DFT results

We ran LAK on r2SCAN geometries on an In atom (neighbours O at 2.05, 2.07, 2.12 and 2.26 Å; nearest metal Ga at 3.07 Å; 2.07 Å from the defect) at an O vacancy (charge +1; the missing O was bonded to 4 In; nearest metals In at 1.8 Å, In at 2.1 Å, In at 2.2 Å, In at 2.6 Å and In at 3.6 Å) in amorphous In-Ga-Zn oxide (In:Ga:Zn = 4:1:1) (remark: a learned potential made the glass; this form is never the stable one in HSE06) and found that its net s spin on the atom (in its PAW sphere) is 0.020 electrons, its net p spin on the atom (in its PAW sphere) is 0.027 electrons and its net d spin on the atom (in its PAW sphere) is 0.011 electrons.

We ran transition-state theory on ωB97M-V//r2SCAN+rVV10 on the etch step (*Si)3SiH + HF(g) + HF(g) → (*Si)3SiF + HF(g) + H2(g) (HF replacing H, with a second HF as the proton's relay) on H-terminated Si(111) with one H per top-layer Si atom (simulation cell with a 1.15 nm² cross-section parallel to the surface) (remark: r2SCAN+rVV10 missed its lab check on barriers) and found that its log10 of the rate constant of crossing the barrier in s⁻¹ (from the adsorbed state, 25 °C) is -12.9, its log10 of the rate constant of crossing the barrier in s⁻¹ (from the adsorbed state, 250 °C) is -2.6 and its log10 of the rate constant of crossing the barrier in s⁻¹ (from the adsorbed state, 600 °C) is 2.7.

We ran PBEsol on r2SCAN geometries on ruthenium diffusing by the vacancy mechanism in AlCTa2 (P63/mmc) (substitutional on the Al site, paired with V_Al) (remark: the same calculation in r2SCAN missed its lab check; diffusion in real samples may be far faster) and found that its activation energy of diffusion with equilibrium vacancies (against bulk Al) is 3.99 eV.

We ran r2SCAN+rVV10 on an O atom (in OH; bonded to H, and to Ti of the surface; donating an H bond to O) of reacted MeSO3H (split into CH3O2S (on Ti) and OH (on Ti)) on clean (100)-oriented TiN surface (surface coverage 0.86 nm⁻²) (remark: other products may be lower) and found that its bond length O-H is 0.97 Å, its bond length O-Ti (to the surface) is 1.84 Å, its hydrogen-bond length from H to its acceptor (donated to O) is 2.09 Å and its height above the adsorbate-free surface's top heavy atom is 2.0 Å.

We ran one-shot HSE06 on r2SCAN+rVV10 orbitals and geometries on a free-standing ZrO2 slab (parent phase: tetragonal P42/nmc, orientation: (112), cation layers: 8) (orientation given for a 3.6 × 3.6 × 5.2 Å bulk cell, each surface carrying 1 adsorbed NH3 per 37 Å²) (remark: this method missed its lab check; it may have no barrier to the lower form; sensitive to the arrangement of H; only metastable; the k-mesh can miss a band edge) and found that its ionisation energy (from the bulk band edge, face with the higher vacuum level) is 8.13 eV and its ionisation energy (from the bulk band edge, face with the lower vacuum level) is 7.99 eV.

We ran r2SCAN+rVV10//rev-vdW-DF2 on the reaction (Cp)* → cyclo[CCHCHCHCH]* + H* on Ni/Si-terminated NiSi(111) precovered with 13.0 Si per nm² (1.16 nm² of surface per periodic cell) (remark: the same calculation in rev-vdW-DF2 missed its lab check on clean surfaces' barriers) and found that its activation barrier from the adsorbed reactant is 1.61 eV, its reverse activation barrier from the separately adsorbed products is 1.60 eV and its energy of the transition state less that on the clean surface, both relative to the gas is 1.07 eV.

We ran scalar-relativistic MP2 on the H + Cr system (two neutral atoms in free space) (lowest state found, E(AB) − E(A) − E(B)) (remark: not checked against measurements) and found that its interaction energy (0.35 Å apart) is 179.4 eV, its interaction energy (0.4 Å apart) is 125.9 eV, its interaction energy (0.45 Å apart) is 90.21 eV, its interaction energy (0.5 Å apart) is 65.89 eV, its interaction energy (0.6 Å apart) is 36.97 eV and its interaction energy (0.7 Å apart) is 21.66 eV.

When Mo substituted at the Nb position in non-crystalline NbN (average over sites) is calculated with RPBE on r2SCAN geometries (remark: not checked against measurements; a learned potential made the glass; the electronic state varies in some hops; sites were chosen for an easy hop of the host's atom), the barrier to hop into a neighbouring Nb vacancy is 1.44 eV and the activation energy of the vacancy hop relative to Nb's own (barrier difference less binding) is 0.13 eV.

When the reaction Ru(EtCp)2 → C14H17Ru* + H* (by C-H scission; Ru(EtCp)2 = bis(ethylcyclopentadienyl)ruthenium) at a full inhibitor layer of HCOOH (bound by HCOOH → CHO2* + ½ H2; 7.6 per nm²), less one molecule per cell, on pristine Ru(0001) (cell footprint 1.57 nm²) is calculated with r2SCAN+rVV10 (remark: not checked against measurements; an unconfirmed saddle), the transition-state energy (relative to the separated reactants) is 0.64 eV, the activation barrier (from the adsorbed state) is 1.54 eV and the shift of the transition-state energy by the inhibitor (inhibited less uninhibited surface, each at its best site) is 2.93 eV.

When the dissociation of adsorbed SiH into adsorbed H and Si on Si-terminated tetragonal MoSi2(112) is calculated with harmonic transition-state theory on r2SCAN+rVV10//rev-vdW-DF2 (remark: the same calculation in rev-vdW-DF2 missed its lab check on barriers; the surface itself rearranges; the saddle is mainly another motion than the bond's breaking), the log10 of the forward rate constant in s⁻¹ (200 °C) is 7.9, the log10 of the forward rate constant in s⁻¹ (300 °C) is 8.8 and the log10 of the forward rate constant in s⁻¹ (400 °C) is 9.5.

We ran HSE06 on the complex formed by substitutional aluminum on the gallium site and interstitial oxygen (Al_Ga–O_i) in GaInO4Zn (P2/m) (cation-ordered phase, lowest-total-energy configuration at each defect charge) (remark: not checked against measurements) and found that its lowest principal value of the elastic dipole (positive if it expands the crystal) (charge 0) is 3.2 eV, its middle principal value of the elastic dipole (positive if it expands the crystal) (charge 0) is 3.4 eV and its highest principal value of the elastic dipole (positive if it expands the crystal) (charge 0) is 13.2 eV.

When the gas-phase dissociation AlCpMe2 → AlMe2 + Cp is calculated with B2GP-PLYP-D3(BJ)//ωB97X-D3(BJ) (remark: not checked against measurements), the bond dissociation energy at 0 K is 3.38 eV.

We ran r²SCAN on wz-Al0.75Sc0.25N with Hf and compensating vacancies on 6.25% and 2.08% of the cation lattice sites, respectively (zero stress, single Al32Sc12Hf3N48 SQS, monodomain state) (remark: the same calculation in r2SCAN+rVV10 missed its lab check) and found that its piezoelectric constant d33 is 20.0 pm/V, its piezoelectric constant d31 is -6.9 pm/V, its piezoelectric constant d15 is -1.9 pm/V and its piezoelectric constant d33,f of a clamped film (along c) is 12.17 pm/V.

When an O atom (bonded to 1 In, 1 Ga and 2 Zn; 3.08 Å from the defect) at interstitial H (charge -1; as H on metal; nearest metals Zn at 1.7 Å, Ga at 1.7 Å, Zn at 2.8 Å, Zn at 2.9 Å and Ga at 3.1 Å) in In-Ga-Zn oxide (amorphous, 5:1:3 metal atomic ratio) is calculated with LAK on r2SCAN geometries (remark: such values missed their lab check; a learned potential made the glass; usually not the lowest form at this charge; includes a lasting rearrangement of the glass), the quadrupole coupling C_Q of ¹⁷O is 2.10 MHz.

We ran r2SCAN-D4//PBE0-D3(BJ) on the gas-phase reaction AlHBr2 → AlBr + HBr (remark: the same calculation in ωB97M-V missed its lab check on main-group barriers) and found that its activation enthalpy at 298 K (one step) is 250.1 kJ/mol.

We ran PBE0-D3(BJ)//ωB97X-D3(BJ) on the gas-phase ion-pair formation e⁻ + Sn(OtBu)4 → Sn(OtBu)3⁻ + OtBu⁺ (rearranged) + e⁻ (remark: not checked against measurements) and found that its thermochemical threshold energy at 0 K is 6.21 eV.

We ran r2SCAN-D4//ωB97X-D3(BJ) on the gas-phase dissociative electron attachment e⁻ + AlMe2(GeH3) → AlMe2 + GeH3⁻ (remark: not checked against measurements) and found that its thermochemical threshold energy at 0 K is 1.25 eV.

When InPtSr (Pnma) (geometry optimized at the r²SCAN level, axis convention b < a < c) is calculated with PBEsol, the mean Fermi velocity is 5.59 ×10⁵ m/s.

We ran r2SCAN-D4//ωB97X-D3(BJ) on dissociative ionization of gaseous Ni(O2CH) by electron impact yielding Ni⁺ + O2CH + 2 e⁻ (remark: not checked against measurements) and found that its thermochemical threshold energy at 0 K is 12.10 eV.

We ran r2SCAN+rVV10 on one HF molecule in amorphous sp²-BN (guest stationary in the most stable position of one cell, its centre 2.66 Å from the nearest atom of the empty glass, nearest guest–host pair H–N at 1.68 Å) (remark: the glass is a bond-switching model; for the intact gas, which may also react with the glass) and found that its harmonic wavenumber of the guest with the glass held still (highest mode) is 3000 cm-1, its harmonic wavenumber of the guest with the glass held still (2nd highest mode) is 940 cm-1, its harmonic wavenumber of the guest with the glass held still (3rd highest mode) is 880 cm-1, its harmonic wavenumber of the guest with the glass held still (4th highest mode) is 200 cm-1, its harmonic wavenumber of the guest with the glass held still (5th highest mode) is 110 cm-1 and its harmonic wavenumber of the guest with the glass held still (6th highest mode) is 50 cm-1.

When the reaction HfCl4 → HfCl3* + Cl* at a full inhibitor layer of acetic acid (bound by AcOH → C2H3O2* + ½ H2; 6.7 per nm²) on pristine Cu(111) (cell footprint 1.48 nm²) is calculated with optB88-vdW//r2SCAN+rVV10 (remark: not checked against measurements; the inhibitors move aside, over an unknown barrier), the reaction energy (from the separated reactants to the adsorbed products) is -1.87 eV.

When an In atom (bonded to 6 O at 2.14 to 2.34 Å) in In-Ga-Zn oxide (amorphous, 2:1:1 metal atomic ratio) (non-defective cell, melt-quench realization 6) is calculated with LAK on r2SCAN geometries (remark: such values missed their lab check, which had only other elements; a learned potential made the glass), the quadrupole coupling C_Q of ¹¹⁵In is 169 MHz.

We ran TASK on H interstitial near the Si(110) interface with SiO2 (2.2 Å on the Si side of interface 1, coordinated by 2 Si at charge +1 and by 1 Si at charge -1) (remark: one site in one model; a metastable level in HSE06; the same calculation in HSE06 missed its lab check) and found that its transition level above valence band of Si (0/-1) is 0.51 eV.

When a full inhibitor layer of acetic acid (bound by AcOH + OH* → C2H3O2* + H2O) on wz-CoO(0001) with 5.7 bridging OH nm⁻², as a model of the native oxide on cobalt (surface cell area 1.40 nm², 5.7 molecules nm⁻²) is calculated with HSE06-D3(BJ)//r2SCAN+rVV10 (remark: r2SCAN+rVV10 missed its lab check on layers' densities and losses), the mean reaction energy per molecule is -0.99 eV and the reaction energy of putting back the most weakly held molecule is -0.93 eV.

We ran r2SCAN+rVV10//rev-vdW-DF2 on *Rh(CH2CHCH2) → *Rh(CH2CHCH) + *H over Rh(111) (remark: this method puts whole depositions too far uphill; the slab's lower magnetic state isn't used) and found that its reaction energy (each species adsorbed separately) is -0.37 eV.

We ran r²SCAN on Si3Ge (space group P-4m2) in which N replaces 6.25% of the Ge atoms (7.5×10²⁰ cm⁻³) (ordered alloy, periodic array of neutral dopants, at the undoped r2SCAN lattice, site symmetry m, no spin-orbit coupling) (remark: not checked against measurements; another form is close in energy, and other methods may prefer it) and found that its share of the conduction band edge on N is 2.6 % and its spin splitting of the conduction band edge (minority minus majority) is -0.195 eV.

We ran r²SCAN on an O atom (bonded to 4 Zn; 2.87 Å from the defect) (the higher in coupling of 2 such) at an O vacancy holding two H (charge +2; as one H on metal and a hydroxyl; the missing O was bonded to 2 Ga and 1 Zn; nearest metals Ga at 1.4 Å, Zn at 1.9 Å, Ga at 2.3 Å, Zn at 3.6 Å and Zn at 3.6 Å) in Ga-Zn-O in the amorphous phase (Ga:Zn at. ratio 1:5) (remark: such values missed their lab check; a learned potential made the glass; includes a lasting rearrangement of the glass) and found that its quadrupole coupling C_Q of ¹⁷O is 1.74 MHz and its field-gradient asymmetry η is 0.46.

When strontium-doped wurtzite Zn0.67Mg0.33O (8.33% of cation sites) (fully relaxed, single Zn28Mg16Sr4O48 SQS) is calculated with PBEsol (remark: the same calculation in r2SCAN+rVV10 missed its lab check), the optical permittivity perpendicular to c is 4.04 and the optical permittivity along c is 4.11.

We ran transition-state theory on optB88-vdW//r2SCAN+rVV10 on the reaction N-H* + MoO2Br2 → N-MoO2Br* + HBr at a full inhibitor layer of acetylacetone (enol) (bound by Hacac + NH2* → C5H7O2* + NH3; 3.4 per nm²) on amorphous Si3N4 film surface with NH2 and NH site densities of 4.3 and 4.3 nm⁻², respectively (1.16 nm² supercell, gas pressure 10 Pa) (remark: not checked against measurements; a higher saddle may lie on the way; an unconfirmed saddle; its edge-sharing tetrahedra may be unusually reactive; one patch of a glass that a learned potential made; the slab has a lower form; with estimated vibrations) and found that its Arrhenius activation energy of the reaction from the adsorbed state (400 °C) is 2.42 eV, its log10 of the rate constant of the reaction from the adsorbed state in s⁻¹ (400 °C) is -4.9 and its log10 of the reaction probability per collision (400 °C) is -15.0.

When In(NMe2)3 adsorbed on bare bixbyite In2O3(111) (coverage 0.56 per nm², intact) is calculated with r2SCAN+rVV10 (remark: not checked against measurements; counts from the monomer, though the vapour can be largely dimers), the adsorption energy (negative if bound) is -4.04 eV.

We ran r2SCAN molecular dynamics on the recoil ejection of Ag from the surface of bare Ag(111) (kick along the outward normal to the Ag atom, which has 9 Ag-Ag bonds to the surface and is outermost, 0.86 nm² cell at 0 K, one trajectory after a recoil of 3.86 eV) and found that its kinetic energy of the Ag along the normal (at 190.77 fs) is 0.59 eV and its kinetic energy of the Ag along the normal (at 244.77 fs) is 0.39 eV.

When the aqueous cleavage of the Si-P bond of SiH2(OH)-PH2 (a cluster model of phosphorus-doped silicon) by water (associative reaction in pure water with 3 more waters included explicitly) is calculated with r2SCAN-D4/SMD//B3LYP-D4 (remark: this method missed its lab check; the change with temperature is unreliable), the log10 of the Eyring rate per bond in s⁻¹ (80 °C, in pure water) is -0.6 and the log10 of the Eyring rate per bond in s⁻¹ (160 °C, in pure water) is 0.6.